compound, system, method, remark, result
"slab model of the monoclinic ZrO2 (001) surface (P21/c, free-standing, 6 cation layers)", "biaxially strained by -1.5%, no adsorbates", one-shot HSE06 on r²SCAN+rVV10 orbitals and geometries, not checked against measurements; the k-mesh can miss a band edge, VBM depth below the mean vacuum level of the two faces 8.25 eV; electron affinity averaged over both surfaces 3.03 eV; calculated bandgap (counting any surface states) 5.22 eV
"slab model of the monoclinic HfO2 (011) surface (P21/c, free-standing, 8 cation layers)", peroxo groups on both surfaces from 1 additional O per 37 Å² on each, one-shot HSE06 on r²SCAN+rVV10 orbitals and geometries, not checked against measurements; the k-mesh can miss a band edge, VBM depth below the mean vacuum level of the two faces 8.02 eV; electron affinity averaged over both surfaces 2.53 eV; calculated bandgap (counting any surface states) 5.49 eV
"slab model of the antipolar orthorhombic Pbca Hf0.5Zr0.5O2 (100) surface (free-standing, 6 cation layers)", "hkl for a 10.0 × 5.2 × 5.1 Å cell, Hf/Zr planes alternating, 1 × (O → NH) per face per 27 Å²", HSE06 on r²SCAN+rVV10 geometries, this method missed its lab check; sensitive to the arrangement of H; the k-mesh can miss a band edge, "IP (bulk VBM, average of both sides) 7.74 eV"